Simulation summary

| compound | space group | case | method | remark | result |
|---|---|---|---|---|---|
| tetragonal AlNi7 | I4/mmm, #139 | - | PET-OMat-S (machine-learned potential) | - | ΔH_f -0.21 eV atom⁻¹ |
| tetragonal LaMg2Si2 | I4/mmm, #139 | As-for-Si substitution, 6.25% As | DFT-HSE06 | - | average DOS within approximately ±0.4 eV of the Fermi level 0.340 states/eV per atom |
| (100)-oriented orthorhombic AlTi4 surface | Imma, #74 | 4.4 Å film | DFT-r2SCAN | - | average nearest-neighbor distance 2.632 Å; film thickness t from the outermost nuclear positions 2.165 Å; minimum interatomic distance 2.531 Å |
| orthorhombic Ti2ZrBa3O9 | Amm2, #38 | neutral O vacancy (next to 2 Ti), 30-atom cell | DFT-r2SCAN | - | average displacement of first-nearest-neighbor atoms away from the defect site 0.078 Å; largest host-atom relaxation distance 0.079 Å |
| tetragonal Rh3RuCa2Si4 | P-4m2, #115 | neutral Rh self-interstitial, 30-atom cell, from the pure elements | DFT-r2SCAN | - | E_form 1.18 eV |
| tetragonal Pb2Ru | I4/mcm, #140 | - | BLYP | - | average DOS within approximately ±0.4 eV of the Fermi level 1.137 states/eV per atom |
| trigonal Bi2Sb4SeTe8 | P3m1, #156 | neutral interstitial Cu, 45-atom cell, from the pure elements | rVV10 | - | E_form 0.84 eV |
| orthorhombic AlPdAg7 | Imm2, #44 | - | MACE-MPA-0 (machine-learned potential) | - | polycrystalline shear modulus in the Voigt-Reuss-Hill approximation 26.95 GPa; Hill-averaged Young's modulus 73.25 GPa; maximum phonon frequency at Γ (simulation cell) 206.5 cm-1; alloy formation enthalpy from the I4/mmm parent compounds Pd8Al and Ag8Al -20.71 meV per atom; Poisson's ratio (Hill) 0.359; longitudinal sound speed in the polycrystalline material 3.598 km s⁻¹ |
| MgCdS2 | Pmmn | (010) surface, 10.6 Å film | DFT-HSE06 | - | average nearest-neighbor distance 2.600 Å; film thickness t from the outermost nuclear positions 8.173 Å; minimum interatomic distance 2.498 Å |
| monoclinic SnPb2MgTe4 | P2/m, #10 | neutral Pb vacancy (site 2 of 2), 32-atom cell, from the pure elements | PET-MAD-S 1.6 (machine-learned potential) | - | E_form 0.74 eV |
| rhombohedral SnPb6S7 | R-3, #148 | - | DFT (LDA) | - | computed E_gap (HOMO-LUMO) 0.126 eV |
| tetragonal Ru3MoTi4 | P4/mmm, #123 | - | DFT-r2SCAN | - | average DOS within approximately ±0.4 eV of the Fermi level 0.544 states/eV per atom |
| MoPd2 | Cmcm | (100) surface, 16.4 Å film | vdW-DF3-opt1 | - | electron work function 5.28 eV |
| orthorhombic AlFeMgO4 | Imma, #74 | neutral Fe antisite on the Mg site, 28-atom cell | TASK | doubtful: the moment doesn't fit the electron count, so bands are partly filled on this k-mesh | cell spin magnetic moment 4.455 μ_B; largest atomic spin magnetic moment 4.144 μ_B |
| rhombohedral Ti3La4O12 | R-3, #148 | S-for-O substitution (4-fold site), 1 in 24 | DFT-r2SCAN | - | substitution energy 3.65 eV |
| TiMo3 | Immm | (010) surface, 8.8 Å film | DFT-r2SCAN | - | electron work function 4.52 eV |
| rhombohedral SnSiO3 | R-3, #148 | neutral Sn vacancy, 30-atom cell, from the pure elements | DFT-HSE06 | doubtful: it includes the strain energy of another functional's geometry | E_form 5.72 eV |
| rhombohedral Cu3AgCo | R3m, #160 | neutral Cu vacancy (next to 3 Ag and 9 Cu), 35-atom cell, from the pure elements | DFT-PBEsol | - | E_form 1.14 eV |
| La2Au2Ga | P4/mbm | - | DFT-HSE06 | - | average DOS within approximately ±0.4 eV of the Fermi level 0.577 states/eV per atom |
| MgHgZn2SeS3 | Cm | - | SevenNet-l3i5 (machine-learned potential) | - | K_0 56 GPa |
| La3Ir7Rh2 | C2/m | Co substituting for Rh, 1 in 6 | r²SCAN+rVV10 | doubtful: it includes the strain energy of another functional's geometry | substitution energy 0.39 eV |
| (001)-oriented tetragonal Re4YSi2 surface | P42/mnm, #136 | 8.2 Å film | PET-MAD-S 1.6 (machine-learned potential) | - | surface energy γ 3.04 J/m^2 |
| tetragonal Ru5NbTa2Ti2 | P4/mmm, #123 | - | MACE-MPA-0 (machine-learned potential) | - | c44 43.23 GPa; Poisson's ratio (Hill) 0.362; longitudinal sound speed in the polycrystalline material 5.145 km s⁻¹; transverse acoustic velocity v_T in polycrystalline form 2.392 km s⁻¹; θ_D^el 321.5 K |
| Rh2InSn | I4/mmm | - | WC | - | average DOS within approximately ±0.2 eV of the Fermi level 0.499 states/eV per atom; average Fermi velocity 4.763 10⁵ m/s; polycrystalline shear modulus in the Voigt-Reuss-Hill approximation 42.91 GPa; Hill-averaged Young's modulus 118.2 GPa; c11 207.3 GPa; c12 125.8 GPa |
| orthorhombic ordered Ge0.75Si0.25 | Pmma, #51 | Al-for-Ge substitution (site 3 of 3), 1 in 24 | DFT-HSE06 | - | computed maximum bandgap in the neighbourhood of the Fermi energy 0.765 eV; computed E_gap (HOMO-LUMO) 0.000 eV |
| (010)-oriented orthorhombic In3ZrHf2 surface | Cmmm, #65 | 13.1 Å film | WC | - | average DOS within approximately ±0.2 eV of the Fermi level 0.709 states/eV per atom |
| Sr2Bi2O2S3 | C2/m | - | DFT-HSE06 | - | minimum interatomic distance 2.057 Å |
| Ca2Rh3NiGa4 | P-4m2 | neutral Ga-on-Rh antisite (4-fold site), 30-atom cell, from the pure elements | DFT-HSE06 | doubtful: it includes the strain energy of another functional's geometry | E_form 1.85 eV |
| orthorhombic MoNbS4 | Pmmn, #59 | - | HSE06+D3(BJ) | - | average DOS within approximately ±0.4 eV of the Fermi level 0.307 states/eV per atom |
| (100)-oriented tetragonal Ni2CeP2 surface | I4/mmm, #139 | 7.8 Å film | DFT-r2SCAN | - | magnetic moment 0.08 μB per atom |
| (001)-oriented monoclinic V2TaN surface | C2/m, #12 | 11.3 Å film | AM05 | - | magnetic moment 0.18 μB per atom |
| tetragonal CoAgCuCa2O2S2 | I-4m2, #119 | - | DFT-HSE06 | - | magnetic moment 0.33 μB per atom |